monoclinic lanthanum tantalate, sulfur interstitial (S(i)) by the study of a defect (r²SCAN, against HSE06's band edges) => defect's formation energy in mid-gap, under the growth that favours it 2.33 eV, interstitial's formation energy in mid-gap, from its element 2.33 eV
NdSc3Zr4O14 (R-3m) by DFT-HSE06 (remark: 4f levels left out) => theoretical least direct gap 3.84 eV
AlIn4AgSe8 (P-42m) by G0W0 with spin-orbit coupling => theoretical band gap 1.6 eV
Ba (Im-3m), (310) surface by DFT-r2SCAN => work function 2.3 eV [lab value: Ba (Im-3m): work function 2.52 eV (approximate, photoelectric threshold)]
Sc6O (P-31m), (11-20) surface by DFT-PBEsol => work function 3.5 eV
Sc2CuGa8 (P4/mmm), interstitial C by DFT-r2SCAN => binding energy of one added C atom -1.96 eV, volume that one added C atom takes up 12.9 Å³, change of the cell's net moment with one C atom added 0.00 μB
BiHgAs (Pmn21) by r²SCAN+rVV10 => elongation of the equilibrium shape 1.18, flatness of the equilibrium shape 1.061, share of the equilibrium shape on its main form of face 26 %, mean surface energy of the equilibrium shape 0.51 J/m², formation energy of a 5 nm particle 0.106 eV per atom, sphericity of the equilibrium shape 0.92
Ga5Mg (P6/mmm), (10-11)-oriented surface by r²SCAN+rVV10 (remark: perhaps lowered by a distortion) => surface energy 0.2 J/m2
Pb2Tb4C (I4/mmm), phosphorus interstitial (P(i)) by DFT-r2SCAN (remark: 4f moments left out) => binding energy of one added P atom 0.49 eV, volume that one added P atom takes up 16.7 Å³, change of the cell's net moment with one P atom added 0.00 μB
Al8Fe4Sm (I4/mmm), (100)-oriented surface by DFT-r2SCAN => surface energy 1.6 J/m2
Nb4SrO6 (P4/mmm) by DFT-r2SCAN => volume 13 Å³/atom
MoAs2O6 (Aea2) by DFT-HSE06 => theoretical least direct gap 2.55 eV, theoretical band gap with spin-orbit coupling 2.49 eV